Simulation summary

rhodium metal in Fm-3m, No. 225 | r²SCAN (remark: not checked against measurements) | bulk ballistic conductance per unit area along [1-10] at 300 K: 2.31 ×10¹⁵ S/m²
copper dialuminide in I4/mcm, No. 140 | RPBE on rescaled r2SCAN geometries (remark: not checked against measurements) | bulk ballistic conductance per unit area along [110] at 300 K: 0.882 ×10¹⁵ S/m²
vanadium disilicide in P6₂22, No. 180 | r²SCAN (remark: not checked against measurements) | bulk ballistic conductance per unit area along [0001] at 300 K: 0.403 ×10¹⁵ S/m²
Ru₂Si in Pnma, No. 62 | RPBE on rescaled r2SCAN geometries (remark: not checked against measurements) | bulk ballistic conductance per unit area along [010] at 300 K: 0.739 ×10¹⁵ S/m²
CoSi in P213 | PBEsol on rescaled r2SCAN geometries (remark: not checked against measurements) | bulk ballistic conductance per unit area along [110] at 300 K: 0.0761 ×10¹⁵ S/m²
PtSi in Pnma | PBEsol + non-self-consistent spin-orbit coupling on rescaled r2SCAN geometries (remark: not checked against measurements) | bulk ballistic conductance per unit area along [010] at 300 K: 0.407 ×10¹⁵ S/m²
TiAl in P4/mmm, indices of the four-atom cell | r²SCAN (remark: not checked against measurements) | bulk ballistic conductance per unit area along [1-10] at 300 K: 0.841 ×10¹⁵ S/m²
IrSi in Pnma | PBEsol on rescaled r2SCAN geometries (remark: not checked against measurements) | bulk ballistic conductance per unit area along [10-1] at 300 K: 0.271 ×10¹⁵ S/m²
ruthenium monosilicide in Pm-3m, No. 221 | r²SCAN (remark: not checked against measurements) | bulk ballistic conductance per unit area along [10-1] at 300 K: 0.431 ×10¹⁵ S/m²
Ta in Im-3m | r²SCAN (remark: not checked against measurements) | bulk ballistic conductance per unit area along [10-1] at 300 K: 1.70 ×10¹⁵ S/m²
niobium arsenide in I4₁md, No. 109 | RPBE on rescaled r2SCAN geometries (remark: not checked against measurements) | bulk ballistic conductance per unit area along [110] at 300 K: 0.0602 ×10¹⁵ S/m²
IrAl in Pm-3m | RPBE on rescaled r2SCAN geometries (remark: not checked against measurements) | bulk ballistic conductance per unit area along [10-1] at 300 K: 0.321 ×10¹⁵ S/m²
NiAl in Pm-3m | r²SCAN (remark: not checked against measurements) | bulk ballistic conductance per unit area along [1-21] at 300 K: 1.05 ×10¹⁵ S/m²
rhodium aluminide in Pm-3m, No. 221 | PBEsol on rescaled r2SCAN geometries (remark: not checked against measurements) | bulk ballistic conductance per unit area along [010] at 300 K: 0.482 ×10¹⁵ S/m²
molybdenum in Im-3m, No. 229 | r²SCAN (remark: not checked against measurements) | bulk ballistic conductance per unit area along [110] at 300 K: 1.15 ×10¹⁵ S/m²
titanium disilicide in Fddd, No. 70, a < b < c axis setting | RPBE on rescaled r2SCAN geometries (remark: not checked against measurements) | bulk ballistic conductance per unit area along [010] at 300 K: 0.585 ×10¹⁵ S/m²
tungsten disilicide in I4/mmm, No. 139 | RPBE on rescaled r2SCAN geometries (remark: not checked against measurements) | bulk ballistic conductance per unit area along [1-1-1] at 300 K: 0.159 ×10¹⁵ S/m²
cobalt disilicide in Fm-3m, No. 225 | RPBE on rescaled r2SCAN geometries (remark: not checked against measurements) | bulk ballistic conductance per unit area along [001] at 300 K: 0.787 ×10¹⁵ S/m²
niobium disilicide in P6₂22, No. 180 | PBEsol on rescaled r2SCAN geometries (remark: not checked against measurements) | bulk ballistic conductance per unit area along [10-10] at 300 K: 0.349 ×10¹⁵ S/m²
molybdenum disilicide in I4/mmm, No. 139 | PBEsol on rescaled r2SCAN geometries (remark: not checked against measurements) | bulk ballistic conductance per unit area along [001] at 300 K: 0.141 ×10¹⁵ S/m²
Al in Fm-3m | PBEsol on rescaled r2SCAN geometries (remark: not checked against measurements) | bulk ballistic conductance per unit area along [1-21] at 300 K: 1.50 ×10¹⁵ S/m²
nickel disilicide in Fm-3m, No. 225 | PBEsol on rescaled r2SCAN geometries (remark: not checked against measurements) | bulk ballistic conductance per unit area along [001] at 300 K: 0.552 ×10¹⁵ S/m²
osmium in P6₃/mmc, No. 194 | PBEsol on rescaled r2SCAN geometries (remark: not checked against measurements) | bulk ballistic conductance per unit area along [11-20] at 300 K: 1.19 ×10¹⁵ S/m²
Mo3Al in Pm-3n | RPBE on rescaled r2SCAN geometries (remark: not checked against measurements) | bulk ballistic conductance per unit area along [001] at 300 K: 0.564 ×10¹⁵ S/m²